MoSi3C4 (P3m1), (11-20) surface, 7.8 Å film by PBE -> E_vac − E_F 4.79 eV
CuIn₂PS₂(100) slab (I4̄m2), d_slab = 4.0 Å by PBEsol -> electron affinity χ 4.21 eV
In₃GaTe₄ (P3m1), cadmium replacing indium (site 2 of 3), 1 in every 12 substituted by PBEsol+D3(BJ) (remark: doubtful) -> total spin magnetic moment of the cell 0.380 μB, largest atomic spin magnetic moment 0.012 μB
WS2, neutral W vacancy in a sheet, 36-atom cell by revPBE -> electron affinity χ 5.27 eV
SrZrTe₆ (Amm2), isolated sheet, 2 monolayers by vdW-DF-C09 -> calculated band gap 0.00 eV
delta1-MoN(112̄0) slab, d_slab = 7.1 Å by PBEsol -> E_vac − E_F 4.37 eV [expt.: MoN (phase not stated): work function = 5.33 eV (capacitor top electrode material)]
SiO2 (Ima2), neutral O vacancy (site 3 of 3), 48-atom cell by HSE06@PBE -> calculated largest energy gap near the Fermi level 6.587 eV, calculated energy gap between occupied and unoccupied states 6.587 eV [expt.: undoped SiO2 (α-quartz, P3121): band gap = 8.9 eV]
ilmenite ZnSnO₃ by rigid-ion Morse (force field) -> stiffness matrix element C44 40.40 GPa
ScB₃O₆ (C2) by PBE -> unit-cell parameter a 6.101 angstrom, b lattice parameter 5.985 angstrom, cell length c 6.533 angstrom
Ru3Ga (I4/mmm) by PBEsol -> N(E) within ~0.2 eV of E_F 1.169 states/eV per atom, mean Fermi velocity ⟨v_F⟩ 3.512 10⁵ m/s
RuTi, thin (110)-oriented layer, with a thickness of about 9 Å by PBEsol -> calculated band gap 0.00 eV
Ga2TeSe (P3m1), sheet, 3 layers by PBE+D3(BJ) -> m_h* (harmonic average over directions) 1.425 m₀